Calculated properties

Task: estimate the r²SCAN ΔSCF on r²SCAN+rVV10 geometries result for a surface Zn atom (bonded to O and 2 F, and to O of the adsorbate; 0.9 Å below the adsorbate-free surface's top heavy atom) beside intact adsorbed EtOH on fluorinated w-ZnO(10-10), 11.9 F nm⁻² (adsorbate coverage of 0.75 per nm²) (remark: its lab check passed, but had no case like this; the surface is metastable, as it has a lower form; its calibration, in a metal, may not carry over).
Answer: BE(Zn 2p3/2) relative to E_vac of the surface prior to adsorption (single-line experimental calibration) 1027.85 eV